Simulation summary

compound  space group  case  method  result
titanium triselenide  Cmcm  (010) biaxial strain, ε = -1.2%  GFN1-xTB (tight binding)  density of states within about 0.2 eV of the Fermi level 0.244 states/eV per atom; energy relative to the unstrained cell 2.067 meV/atom; mean in-plane stress, positive in tension -1.562 GPa
NbRe  Cmmm  -  WC  density of states within about 0.2 eV of the Fermi level 0.584 states/eV per atom; mean Fermi velocity 7.060 10⁵ m/s
Hf6Sn2As  P-62m  -  PBEsol  density of states within about 0.2 eV of the Fermi level 0.432 states/eV per atom; shear modulus (Hill average) 59.60 GPa; Young's modulus (Hill average) 155.6 GPa; elastic constant C11 214.3 GPa; elastic constant C12 82.75 GPa; elastic constant C13 112.1 GPa
Ni2PtAl3  P3m1  -  HSE06  density of states within about 0.2 eV of the Fermi level 0.339 states/eV per atom
Co2NiAl3  P3m1  -  PBEsol  density of states within about 0.2 eV of the Fermi level 0.847 states/eV per atom; spin polarisation near the Fermi level -42.57 %; largest spin moment on one atom 1.744 μB; magnetocrystalline anisotropy (positive for an easy axis) 0.031 meV/atom; magnetocrystalline anisotropy per volume (positive for an easy axis) 0.388 MJ/m³; orbital moment of the most magnetic element 0.085 μB
Pt5Ag  Cmmm  -  WC  density of states within about 0.2 eV of the Fermi level 1.144 states/eV per atom
TiRh3  Pm-3m  +5.4% shear strain between [110] and [001]  BLYP  density of states within about 0.2 eV of the Fermi level 0.938 states/eV per atom; mean Fermi velocity 4.017 10⁵ m/s
Rh7Al  Fm-3m  -2.25% biaxial strain in the (001) plane, other dimensions held  TPSS  density of states within about 0.2 eV of the Fermi level 0.914 states/eV per atom
Hf2Pd3Ag  P4mm  -  r2SCAN  density of states within about 0.2 eV of the Fermi level 0.335 states/eV per atom; shear modulus (Hill average) 63.17 GPa; Young's modulus (Hill average) 167.9 GPa; elastic constant C11 216.7 GPa; elastic constant C12 157.0 GPa; elastic constant C13 117.4 GPa
Ni7Sn  P-6m2  -  AM05  density of states within about 0.2 eV of the Fermi level 1.576 states/eV per atom; spin polarisation near the Fermi level -59.71 %; largest spin moment on one atom 0.584 μB
MnTeS2  R-3m  (0001) biaxial strain, ε = -1%  HSE06  density of states within about 0.2 eV of the Fermi level 0.432 states/eV per atom; spin polarisation near the Fermi level 37.00 %; largest spin moment on one atom 3.751 μB
CoRuAl  P3m1  on the lattice of CoAgAl  LDA  density of states within about 0.2 eV of the Fermi level 1.044 states/eV per atom; spin polarisation near the Fermi level -31.48 %; largest spin moment on one atom 1.705 μB
PdCuSn4  P4/mmm  +1.5% uniaxial strain along [001]  LDA  density of states within about 0.2 eV of the Fermi level 0.370 states/eV per atom
Hf2Zr2CN3  P3m1  -  PBEsol  density of states within about 0.2 eV of the Fermi level 0.258 states/eV per atom
MoNi2Zn  P4/mmm  -  rMS-RPBEl  density of states within about 0.2 eV of the Fermi level 0.684 states/eV per atom; mean Fermi velocity 3.771 10⁵ m/s
Cd3SnTe4  Pm-3m  [110]–[001] shear strain: +0.75%  LDA  density of states within about 0.2 eV of the Fermi level 0.209 states/eV per atom; energy relative to the unstrained cell 0.090 meV/atom; shear stress 0.157 GPa